Computed values

With r2SCAN, we obtain for a (1 1 0) slab of MnPd$_4$Cu$_4$ (I4/mmm) (11.1 Å film) a vacuum work function of 4.80 eV. Calculations on a (1 0 1) slab of SrRuPF (P4/nmm) (14.5 Å film) with r²SCAN+SOC yield a vacuum work function of 3.90 eV.